Simulation summary

formula & theory & remark & length of the breaking Hf-Br bond in the transition state [Å] & ν‡ (magnitude of the imaginary frequency, fixed slab) [cm-1] & net atomic Bader charges summed over the adsorbate in the transition state [e] & E_ZPE(TS) − E_ZPE(IS) [eV] \\
\hline
the reaction Hf(HBr)(NH)* → Hf(NH)* + HBr* on Hf/N-terminated HfN(100) & rev-vdW-DF2 & the program warned about an electronic state; a lower path, on which other bonds change too, may exist; a reactant or product has no intact minimum & 3.40 & 48 & -0.64 & 0.02 \\